| Compound | Theory | Result |
|---|---|---|
| O/Pt(111) adsorption system | the mean of r2SCAN and BEEF-vdW | energy of adsorption of oxygen at 1/4 ML surface coverage -1.06 eV; adsorption energy of oxygen on increasing the coverage from 1/4 to 1/2 ML -0.53 eV; E_ads(O) from 1/2 to 1 ML 0.6 eV; change in surface work function upon adsorption of 1/4 ML 0.12 eV; ω_⊥ of adsorbed O at θ = 1/4 ML 461 cm-1; surface–subsurface layer swap energy with adsorbed O 0.00 eV atom⁻¹ |
| S-decorated Σ7(123) GB in Mo (interstitial position 1) | r2SCAN | GB segregation energy E_seg per defect -2.78 eV; grain boundary formation energy -0.37 J/m2; excess volume 0.745 angstrom; area-specific resistance (ASR) 1.012 fΩ m² |
| O2 on Ru_ML/Tc(0001) (θ_O = 1/4 ML) | the mean of r2SCAN and BEEF-vdW | O2 dissociation barrier 0.00 eV; E_ads(O2, dissociative) -4.17 eV; work function before O2 adsorption 5.12 eV |
| As substituting for Si in plane 4 (site 1, 4 Si neighbors) at the a-Ti0.50Si0.50/Si interface, sample 14 | r2SCAN (VASP, relaxed) | segregation energy E_seg from the bulk -0.3 eV; electron injection barrier shift -0.461 eV; volume expansion caused by the dopant 3.01 Å³ |